Within DFT (r2SCAN), Cu5Sc4La (space group P4/mmm) is found to have a bare Drude plasma energy of 4.71 eV, a minimum Drude plasma frequency over polarization directions of 3.06 eV, a lowest plasmon energy ħω_pl of 12.50 eV, a localized surface plasmon resonance quality factor −ε1/ε2 at 633 nm of 0.45, a solar absorptance αs (opaque) of 39 % and a daylight transmittance of a 10 nm film of 46 %.